Calculated properties

mTASK predicts that Te substituting for Sb in Ga3NPSb [C2] (1 in 5) has a N(E) within ~0.4 eV of EF of 0.107 states/eV per atom.
DFT (LDA) gives Ca2LaYIr2Zn2 [C2] a calculated electronic band gap of 0.00 eV.
DFT-r2SCAN predicts that CuHgO2 [C2/m] has a largest local magnetic moment (spin contribution) of 0.636 μB.
HSEsol gives a (010) slab of Sc2MnRh3 [Cmmm] (19.7 Å thin film) a work function Φ of 3.98 eV.